{"compound": "indium monophosphide (InP)", "space_group": "F-43m, no. 216", "system": "recoil event initiated on the phosphorus sublattice, PKA bonded to 4 In, 144-atom supercell, T = 0 K, recoil about 3° off [111] and 68° from the direction to a bonded neighbor, impact parameter 2.2 Å with the In atom 4.4 Å ahead, single trajectory at a PKA energy of 9.09 eV", "method": "r²SCAN molecular dynamics", "PKA kinetic energy at t = 39.33 fs [eV]": 2.72, "PKA kinetic energy at t = 62.14 fs [eV]": 0.56, "PKA kinetic energy at t = 88.23 fs [eV]": 0.19, "PKA kinetic energy at t = 129.97 fs [eV]": 0.17, "PKA kinetic energy at t = 192.58 fs [eV]": 0.35, "PKA kinetic energy at t = 291.71 fs [eV]": 0.07}
{"compound": "WS2", "system": "recoiling W atom, 2H polytype, bonded to 6 S, 150-atom cell at 0 K, at r2SCAN+rVV10's lattice, kicked along [-1 0.52 0.48 0.11], 36° from pointing at a bonded neighbour, on a line that passes 0.9 Å from the W atom 3.0 Å ahead, one trajectory after a recoil of 35.7 eV", "method": "r²SCAN molecular dynamics", "PKA kinetic energy at t = 94.41 fs [eV]": 2.48, "PKA kinetic energy at t = 140 fs [eV]": 3.38, "PKA kinetic energy at t = 210.35 fs [eV]": 2.96, "PKA kinetic energy at t = 314.52 fs [eV]": 0.16, "PKA kinetic energy at t = 471.14 fs [eV]": 0.93, "PKA kinetic energy at t = 704.32 fs [eV]": 1.21}
{"compound": "gallium(III) antimonide (GaSb)", "space_group": "F-43m, no. 216", "system": "recoil event initiated on the antimony sublattice, PKA bonded to 4 Ga, 144-atom supercell, T = 0 K, recoil about 3° off [100] and 52° from the direction to a bonded neighbor, impact parameter 2.0 Å with the Ga atom 4.7 Å ahead, single trajectory at a PKA energy of 13.1 eV", "method": "r²SCAN molecular dynamics", "PKA kinetic energy at t = 76.92 fs [eV]": 4.36, "PKA kinetic energy at t = 119.6 fs [eV]": 1.18, "PKA kinetic energy at t = 172.1 fs [eV]": 0.09, "PKA kinetic energy at t = 254.6 fs [eV]": 0.20, "PKA kinetic energy at t = 382.1 fs [eV]": 0.26, "PKA kinetic energy at t = 574.06 fs [eV]": 1.99}
{"compound": "disilicon dinitride oxide (Si2N2O)", "system": "recoil event initiated on the silicon sublattice, sinoite structure, c < b < a, PKA with 3 N and 1 O nearest neighbours, 200 atoms at 0 K, launch direction [-0.25 0.69 1] lying 46° from the nearest bond, closest pass 0.5 Å to the O atom 3.3 Å ahead, a single trajectory at a recoil energy of 46.9 eV", "method": "r²SCAN molecular dynamics", "PKA kinetic energy at t = 3.77 fs [eV]": 40.32, "PKA kinetic energy at t = 5.06 fs [eV]": 37.03, "PKA kinetic energy at t = 7.79 fs [eV]": 31.88, "PKA kinetic energy at t = 10.75 fs [eV]": 25.43, "PKA kinetic energy at t = 16.8 fs [eV]": 8.15, "PKA kinetic energy at t = 25.04 fs [eV]": 5.75}
{"compound": "MoS2", "system": "recoiling Mo atom, 2H polytype, bonded to 6 S, 150-atom cell at 0 K, at r2SCAN+rVV10's lattice, kicked about 3° off the line of one of its bonds, away from that neighbour, 42° from pointing at a bonded neighbour, 47° from the c axis, on a line that passes 1.3 Å from the S atom 3.8 Å ahead, one trajectory after a recoil of 27.1 eV", "method": "r²SCAN molecular dynamics", "PKA kinetic energy at t = 5.93 fs [eV]": 24.68, "PKA kinetic energy at t = 9.17 fs [eV]": 21.71, "PKA kinetic energy at t = 14.51 fs [eV]": 16.39, "PKA kinetic energy at t = 20.7 fs [eV]": 12.22, "PKA kinetic energy at t = 29.83 fs [eV]": 9.10, "PKA kinetic energy at t = 45.23 fs [eV]": 5.67}
{"compound": "aluminium antimonide (AlSb)", "space_group": "F-43m, no. 216", "system": "recoil event initiated on the aluminum sublattice, PKA coordinated by 4 Sb, 144-atom supercell, 0 K, recoil about 3° off [110] and 38° from the direction to a bonded neighbor, impact parameter 0.2 Å with the Al atom 4.4 Å ahead, single trajectory, PKA energy 11.9 eV", "method": "r²SCAN molecular dynamics", "PKA kinetic energy at t = 406.05 fs [eV]": 0.23, "PKA kinetic energy at t = 610.58 fs [eV]": 0.11, "PKA kinetic energy at t = 914.6 fs [eV]": 0.46, "PKA kinetic energy at t = 1367.49 fs [eV]": 0.23}
{"compound": "boron nitride (BN)", "system": "recoil event initiated on the nitrogen sublattice, hexagonal BN structure, atom with 3 B neighbours, 192 atoms at 0 K, lattice from r2SCAN+rVV10, recoil direction [-0.1 -0.52 0.62 1] (77° from a bond), passing 1.2 Å from the B atom 3.0 Å along the path, one run with a 24.8 eV recoil", "method": "r²SCAN molecular dynamics", "PKA kinetic energy at t = 2.43 fs [eV]": 23.49, "PKA kinetic energy at t = 3.66 fs [eV]": 22.09, "PKA kinetic energy at t = 5.54 fs [eV]": 19.36, "PKA kinetic energy at t = 8.2 fs [eV]": 15.08, "PKA kinetic energy at t = 11.98 fs [eV]": 9.91, "PKA kinetic energy at t = 17.67 fs [eV]": 4.76}
{"compound": "AlF3", "system": "recoiling Al atom, α-AlF3 structure, bonded to 6 F, 176-atom cell at 0 K, kicked along [-0.28 1 -0.72 -0.28], 24° from pointing at a bonded neighbour, on a line that passes 0.8 Å from the F atom 1.6 Å ahead, one trajectory after a recoil of 74 eV", "method": "r²SCAN molecular dynamics", "PKA kinetic energy at t = 404.85 fs [eV]": 0.43}